DFT results

## AgMgGaTe₃ (space group Cm)
HSE06+SOC results
intrinsic conductivity normalised by the scattering time τ along the axis of highest σ at 600 K: 0.00076 ×10¹⁸ per Ω m s
intrinsic conductivity normalised by the scattering time τ along the axis of highest σ at 900 K: 0.039 ×10¹⁸ per Ω m s
second-largest principal value of intrinsic σ/τ at 600 K: 0.00024 ×10¹⁸ per Ω m s
second-largest principal value of intrinsic σ/τ at 900 K: 0.010 ×10¹⁸ per Ω m s
σ/τ (no doping, third principal direction, T = 600 K): 0.00014 ×10¹⁸ per Ω m s
σ/τ (no doping, third principal direction, T = 900 K): 0.0058 ×10¹⁸ per Ω m s

## In₇AlSb₈ (space group F-43m)
r²SCAN and r²SCAN+rVV10 results
optical permittivity ε_opt: 14.4
ε_ionic: 1.93
refractive index (RI): 3.80
Δn: 0.000
sub-bandgap reflectance: 0.340
optical polarizability: 106 Å³ per formula unit

## vacancy-ordered double perovskite Rb₂TeI₆ (space group P4/mnc)
HSE06 results
optical permittivity ε_opt: 5.16
refractive index (RI): 2.27
Δn: 0.085
sub-bandgap reflectance: 0.151
optical polarizability: 53.2 Å³ per formula unit

## Cs₄Fe₂O₅ (space group C2/c)
HSE06 results
optical permittivity ε_opt: 3.28
refractive index (RI): 1.81
Δn: 0.147
sub-bandgap reflectance: 0.083
optical polarizability: 25.7 Å³ per formula unit

## TaW3 (space group Fm-3m), Ta 4f core level, reference: tantalum, in space group 229
r²SCAN results
binding energy relative to the Fermi level: 21.97 eV
BE shift: 0.37 eV
initial-state contribution to the core-level shift: 0.09 eV
screening contribution to the core-level shift: 0.27 eV

## Zr₂Pd₂AlBi (space group I-42d)
r²SCAN results
max. longitudinal piezo coefficient e: 0.16 C/m2
max. longitudinal piezo coefficient d: 1.3 pC/N
largest shear piezoelectric strain coefficient: 2.7 pC/N
magnitude of the hydrostatic piezoelectric coefficient dh: 0.0 pC/N
largest longitudinal piezoelectric voltage constant: 6.0 mV m/N
max. thickness-mode k²: 0.1 %

## Tl₂CS₃ (space group C2/c), negative charge carriers (e⁻)
r²SCAN+SOC results
S (300 K, doping 1e+18 cm⁻³): -576 μV K⁻¹
S (300 K, doping 1e+19 cm⁻³): -379 μV K⁻¹
S (300 K, doping 1e+20 cm⁻³): -193 μV K⁻¹
S (300 K, doping 1e+21 cm⁻³): -65 μV K⁻¹

## half-Heusler HfRhBi, valence-band holes
r²SCAN+SOC results
remark: The undoped crystal's own electrons and holes change the coefficient by 10 μV/K or more up to 10¹⁸ per cm³ at 600 K and up to 10¹⁹ at 900 K, and the second set's often at heavier doping and lower temperature too. Those values hang on the gap, and on giving electrons and holes the same relaxation time. HSE06 gives these bands a gap of 0.76 eV
(S²σ/τ)_max at T = 300 K: 8.3 ×10¹⁰ W/(m K² s)
(S²σ/τ)_max at T = 600 K: 27 ×10¹⁰ W/(m K² s)
(S²σ/τ)_max at T = 900 K: 54 ×10¹⁰ W/(m K² s)